Computed values

B$_{3}$Ba$_{4}$LiN$_{6}$ (No. 229) by DFT-PBEsol → bulk modulus 69 GPa
Li$_{2}$WO$_{4}$·H$_{2}$O (No. 40) by DFT-r2SCAN → bulk modulus 25 GPa